{"formula": "TaWCr2", "sg": "Fm-3m", "xc": "r2SCAN", "optical reflectivity R at 450 nm [%]": 59, "optical reflectivity R at 550 nm [%]": 56, "optical reflectivity R at 633 nm [%]": 55, "optical reflectivity R at 650 nm [%]": 54}
{"formula": "cubic Ba-Ni-Al compound BaNiAl", "sg": "P2_13, No. 198", "xc": "r2SCAN", "optical reflectivity R at 450 nm [%]": 46, "optical reflectivity R at 550 nm [%]": 53, "optical reflectivity R at 633 nm [%]": 56, "optical reflectivity R at 650 nm [%]": 55}
{"formula": "orthorhombic Cr-Ni-Rh-Pt compound CrNiRhPt", "sg": "Pmmm, No. 47", "xc": "r2SCAN", "optical reflectivity R at 450 nm [%]": 70, "optical reflectivity R at 550 nm [%]": 67, "optical reflectivity R at 633 nm [%]": 66, "optical reflectivity R at 650 nm [%]": 65}
{"formula": "monoclinic Zr5NbN6 (zirconium niobium nitride)", "sg": "C2/m, No. 12", "xc": "r2SCAN", "optical reflectivity R at 450 nm [%]": 76, "optical reflectivity R at 550 nm [%]": 86, "optical reflectivity R at 633 nm [%]": 89, "optical reflectivity R at 650 nm [%]": 89}
{"formula": "cubic Cr-Ni-Ru-Ga compound CrNiRuGa", "sg": "F-43m, No. 216", "xc": "r2SCAN", "optical reflectivity R at 450 nm [%]": 52, "optical reflectivity R at 550 nm [%]": 58, "optical reflectivity R at 633 nm [%]": 53, "optical reflectivity R at 650 nm [%]": 53}
{"formula": "orthorhombic ZrCoP (zirconium cobalt phosphide)", "sg": "Pnma, No. 62", "xc": "r2SCAN", "optical reflectivity R at 450 nm [%]": 48, "optical reflectivity R at 550 nm [%]": 50, "optical reflectivity R at 633 nm [%]": 53, "optical reflectivity R at 650 nm [%]": 54}
{"formula": "tetragonal Eu-Mg-Pb compound EuMgPb2", "sg": "P4/mmm, No. 123", "xc": "r2SCAN", "optical reflectivity R at 450 nm [%]": 59, "optical reflectivity R at 550 nm [%]": 68, "optical reflectivity R at 633 nm [%]": 71, "optical reflectivity R at 650 nm [%]": 72}
{"formula": "rock-salt indium(II) telluride", "xc": "r²SCAN+rVV10", "optical reflectivity R at 450 nm [%]": 59, "optical reflectivity R at 550 nm [%]": 47, "optical reflectivity R at 633 nm [%]": 29, "optical reflectivity R at 650 nm [%]": 25}
{"formula": "monoclinic Ba-Pd-Zn-Bi compound Ba2Pd6ZnBi", "sg": "C2/m, No. 12", "xc": "r2SCAN", "optical reflectivity R at 450 nm [%]": 52, "optical reflectivity R at 550 nm [%]": 55, "optical reflectivity R at 633 nm [%]": 53, "optical reflectivity R at 650 nm [%]": 52}
{"formula": "tetragonal Ag-In-Bi compound Ag9In2Bi", "sg": "P4/mmm, No. 123", "xc": "r2SCAN", "optical reflectivity R at 450 nm [%]": 69, "optical reflectivity R at 550 nm [%]": 72, "optical reflectivity R at 633 nm [%]": 79, "optical reflectivity R at 650 nm [%]": 81}
{"formula": "trigonal Hf2Ti3N4 (hafnium titanium nitride)", "sg": "P-3m1, No. 164", "xc": "r2SCAN", "optical reflectivity R at 450 nm [%]": 42, "optical reflectivity R at 550 nm [%]": 51, "optical reflectivity R at 633 nm [%]": 59, "optical reflectivity R at 650 nm [%]": 59}
{"formula": "hexagonal Zr4InAlN2 (zirconium indium aluminum nitride)", "sg": "P-6m2, No. 187", "xc": "r2SCAN", "optical reflectivity R at 450 nm [%]": 56, "optical reflectivity R at 550 nm [%]": 54, "optical reflectivity R at 633 nm [%]": 50, "optical reflectivity R at 650 nm [%]": 50}
{"formula": "HgAs2", "sg": "C2/m", "xc": "r²SCAN+rVV10", "optical reflectivity R at 450 nm [%]": 41, "optical reflectivity R at 550 nm [%]": 42, "optical reflectivity R at 633 nm [%]": 41, "optical reflectivity R at 650 nm [%]": 41}
{"formula": "tetragonal Ba2SbTe5", "sg": "I4mm, No. 107", "xc": "r²SCAN+rVV10", "optical reflectivity R at 450 nm [%]": 29, "optical reflectivity R at 550 nm [%]": 35, "optical reflectivity R at 633 nm [%]": 41, "optical reflectivity R at 650 nm [%]": 43}
{"formula": "trigonal Y-Cu-In compound Y2CuIn3", "sg": "P3m1, No. 156", "xc": "r2SCAN", "optical reflectivity R at 450 nm [%]": 51, "optical reflectivity R at 550 nm [%]": 53, "optical reflectivity R at 633 nm [%]": 58, "optical reflectivity R at 650 nm [%]": 58}
{"formula": "tetragonal La2O (lanthanum oxide)", "sg": "P4/mmm, No. 123", "xc": "r2SCAN", "optical reflectivity R at 450 nm [%]": 64, "optical reflectivity R at 550 nm [%]": 71, "optical reflectivity R at 633 nm [%]": 72, "optical reflectivity R at 650 nm [%]": 73}